Calculated properties

Task: estimate the diffusion Monte Carlo on cohesion (with LDA's fixed nodes) result for KSCN [Pbcm].
Answer: atomisation energy per atom calculated with diffusion QMC 4.55 eV per atom